Computed values

Q: What does rev-vdW-DF2//r2SCAN+rVV10 give for the etch step (*N)3Si(NH2) + HF(g) + H2O(g) → (*N)2SiF(NH2) + *NH + H2O(g) (HF breaking the Si-N back bond, with H2O as the proton's relay) on amorphous Si3N4 with 4.3 NH2 and 4.3 NH per nm² (at the Si that starts bonded to N at 1.73, N at 1.73, N at 1.79 and N at 1.79 Å, whose 1.79 Å bond breaks, 1.16 nm² cell) (remark: not checked against measurements; a better way to the gas may need less; its edge-sharing tetrahedra may be unusually reactive; one patch of a glass that a learned potential made; one site of one small amorphous model; the surface is metastable, as it has a lower form)?
A: The desorption energy of the gas-phase product is 0.51 eV.